Compound; Symmetry; System; Method; Remark; Result
aqueous Si(CH2SiH3)2(OH)-CH2SiH3 + HF reaction (Si-C cleavage, SiC or SiCO cluster model); -; 3 further explicit waters, etchant at 1 mol/L, dissociative path; PBE0-D3(BJ)/SMD//B3LYP-D4; "this method missed its lab check; no saddle was found, so a constrained structure stands in for it; in ωB97M-V/SMD it lies below a neighboring minimum, so is no barrier from that side"; Gibbs free energy change ΔG on going from the separated reactants to the second TS (Si–C scission and hydrogen transfer) at 25 °C 134.5 kJ/mol
amorphous Al2O3 with 7.2 OH per 100 Å² of surface; -; "reaction W(CO)6 → W(CO)5* + CO at a full inhibitor layer of (dimethylamino)trimethylsilane (bound by SiMe3(NMe2) + H* → SiC3H9* + C2H7N; 2.7 per nm²), less one molecule per cell,, 1.11 nm² cell, gas at 10 Pa"; transition-state theory on rev-vdW-DF2//r²SCAN+rVV10; "not checked against measurements; one patch of a glass that a learned potential made; the slab has a lower form; with estimated vibrations"; "log10 of the site-normalized net reaction rate in s⁻¹ at 150 °C, with competing channels neglected -13.9; log10 of the site-normalized net reaction rate in s⁻¹ at 250 °C, with competing channels neglected -11.5; log10 of the site-normalized net reaction rate in s⁻¹ at 350 °C, with competing channels neglected -9.9"
amorphous GeS2; -; one H2 molecule, at one cell's bottleneck, in a ring of 9 Ge and 8 S atoms, centred 2.37 Å from the nearest atom of the undisturbed glass, closest contact H to S 2.49 Å; transition-state theory on r²SCAN+rVV10; "not checked against measurements; a learned potential made the glass; the top is approximate, as no saddle converged; uncertain by an order of magnitude or more; a real film may be far more permeable"; "common logarithm of that cell's permeation coefficient in mol/(m s Pa) for a dilute gas at 25 °C -18.6; common logarithm of that cell's permeation coefficient in mol/(m s Pa) for a dilute gas at 200 °C -16.4; common logarithm of that cell's permeation coefficient in mol/(m s Pa) for a dilute gas at 400 °C -15.2"
gas-phase reaction e + AlH3(NH3) → NH3⁺ + AlH3 + 2e; -; -; CCSD(T)//ωB97X-D3(BJ); not checked against measurements; thermochemical onset at 0 K 11.26 eV
polar orthorhombic (Pca21) ZrO2 with Gd on 6.25% of the cation sites and compensating vacancies on 1.56% of the O sites; -; (001) film at -3% biaxial strain, one quasi-random Zr30Gd2O63 cell, single domain, axis 1 the long one and 3 along the polarization as counted from fluorite; r2SCAN; not checked against measurements; "stiffness coefficient C11 381 GPa; stiffness coefficient C22 395 GPa; stiffness coefficient C33 429 GPa; stiffness coefficient C23 167 GPa; stiffness coefficient C13 125 GPa; stiffness coefficient C12 213 GPa"
reactant complex of the gas-phase reaction CoCp(CO) + SiF(OH)(OSiH3)2 → CoH(OSiF(OSiH3)2)Cp(CO); -; "triplet; second reactant: a molecular model of a silanol beside a fluoride; surface modeled: silica"; r²SCAN-D4//ωB97X-D3(BJ); not checked against measurements; 298 K enthalpy referenced to the isolated reactants -42.3 kJ/mol
atomic N adsorbed on AlN(0001), with NH2 on three in four of the top Al atoms and NH3 on the rest; -; coverage 1.00 per nm²; HSE06-D3//r²SCAN+rVV10; "not checked against measurements; the slab has an unscreened polarization field; at best metastable, as a reacted form is lower in r2SCAN+rVV10"; "adsorption energy E_ads (negative = exothermic) -1.01 eV; E_ads (vs. ½ N2) 3.89 eV"
polar orthorhombic (Pca21) HfO2 with La on 6.25% of the cation sites and compensating vacancies on 1.56% of the O sites; -; (111) film at -1% biaxial strain, one quasi-random Hf30La2O63 cell, single domain, axis 1 the long one and 3 along the polarization as counted from fluorite; r²SCAN+rVV10; not checked against measurements; d33,f along the film normal -4.02 pm/V
MoIr3; P63/mmc; -; r²SCAN + Boltzmann transport; this method missed its lab check; "ρ_a(295 K), phonon-limited 14.9 uOhm cm; c-axis phonon-limited resistivity at 295 K 14.3 uOhm cm; average electrical resistivity over crystal directions at 295 K, phonon scattering only 14.7 uOhm cm"
C15 NaPt2; -; r2SCAN structure; r²SCAN with spin–orbit coupling + Boltzmann transport with a constant mean free path; the same calculation in r2SCAN missed its lab check; "Hall carrier concentration n_H at 295 K (from the magnitude of the mean R_H) 3.44 ×10²² cm⁻³; ratio of Hall mobility to mean free path (in nm) at 295 K 1.31 cm²/(V s)"
reaction WH5(g) → WH4(g) + H(g); -; -; B2GP-PLYP-D3(BJ)//ωB97X-D3(BJ); not checked against measurements; bond dissociation energy (BDE) at 0 K 2.29 eV
N-covered Cu(100) at a coverage of 1.0 N atoms/nm², starting from the clean surface; -; removal of one surface atom as Cu(g), 1.01 nm² cell; rev-vdW-DF2//r²SCAN+rVV10; "not checked against measurements; an upper bound"; removal energy at the easiest site found, with any ligands taken from the surface 4.33 eV